Simulation summary

1. potassium–hafnium neutral-atom pair in isolation, lowest electronic state found, relative to the separate atoms: scalar-relativistic PBE0 (remark: not checked against measurements) pair interaction energy at an interatomic distance of 0.7 Å 585.1 eV, pair interaction energy at an interatomic distance of 0.8 Å 356.6 eV, pair interaction energy at an interatomic distance of 0.9 Å 222.4 eV